Formula & System & Theory & Remark & Result \\
\hline
the reaction Ru(cymene)(tmm)* + O* → Ru(cyclo[C(CH(CH3)2)CHCHC(CH2)CHCH])(tmm)* + OH* on Ru(0001) & cymene: p-cymene, tmm: trimethylenemethane & rev-vdW-DF2 & - & C-H distance in the transition state (breaking bond) 1.46 Å; H-O distance in the transition state (forming bond) 1.26 Å; magnitude of the transition state's imaginary frequency (rigid slab) 1420 cm-1; net Bader charge on the adsorbate in the transition state -0.87 e; zero-point correction to the forward barrier -0.15 eV \\
the reaction Ir(EtCp)(cod)* → Ir(cyclo[C(CHCH3)CHCHCHCH])(cod)* + H* on Ir(111) precovered with 0.6 (EtCp) per nm² & 1.61 nm² cell, cod: 1,5-cyclooctadiene & rev-vdW-DF2 & - & C-H distance in the transition state (breaking bond) 1.42 Å; magnitude of the transition state's imaginary frequency (rigid slab) 740 cm-1; net Bader charge on the adsorbate in the transition state 0.22 e; zero-point correction to the forward barrier -0.11 eV \\
elementary step cyclo[CCHCH(O)CHCH]* → cyclo[CCCH(O)CHCH]* + H* on the Mo(321) surface & - & rev-vdW-DF2 & - & C-H distance in the transition state (breaking bond) 1.42 Å; magnitude of the transition state's imaginary frequency (rigid slab) 788 cm-1; net Bader charge on the adsorbate in the transition state -2.17 e; zero-point correction to the forward barrier -0.14 eV \\
surface reaction CCHCHCHCCHCH2CO* + O* ⟶ CCHCHCHCCCH2CO* + OH* on the Rh(211) slab & - & rev-vdW-DF2 & - & C-H distance in the transition state (breaking bond) 1.37 Å; H-O distance in the transition state (forming bond) 1.24 Å; magnitude of the transition state's imaginary frequency (rigid slab) 1422 cm-1; net Bader charge on the adsorbate in the transition state -1.31 e; zero-point correction to the forward barrier -0.15 eV \\
CH3NH_ads → CH2NH_ads + H_ads on silicon-terminated Mo5Si3(110) & - & rev-vdW-DF2 & - & C-H distance in the transition state (breaking bond) 1.62 Å; magnitude of the transition state's imaginary frequency (rigid slab) 843 cm-1; net Bader charge on the adsorbate in the transition state -0.56 e; zero-point correction to the forward barrier -0.17 eV \\
decomposition of CHNH* into CNH* and H* over the Mo/Si-terminated (110) facet of MoSi2 in its tetragonal phase & - & rev-vdW-DF2 & a much lower path may exist & C-H distance in the transition state (breaking bond) 1.53 Å; magnitude of the transition state's imaginary frequency (rigid slab) 550 cm-1; net Bader charge on the adsorbate in the transition state -0.43 e; zero-point correction to the forward barrier -0.22 eV \\
the reaction CH3CHNCH3* → CH3CNCH3* + H* on Ni/Si-terminated NiSi(111) & - & rev-vdW-DF2 & - & C-H distance in the transition state (breaking bond) 1.49 Å; magnitude of the transition state's imaginary frequency (rigid slab) 721 cm-1; net Bader charge on the adsorbate in the transition state -1.37 e; zero-point correction to the forward barrier -0.16 eV \\
CHCHCHCHCHC* → CHCHCCHCHC* + H* on Co(0001) & - & rev-vdW-DF2 & - & C-H distance in the transition state (breaking bond) 1.57 Å; magnitude of the transition state's imaginary frequency (rigid slab) 868 cm-1; net Bader charge on the adsorbate in the transition state -1.33 e; zero-point correction to the forward barrier -0.18 eV \\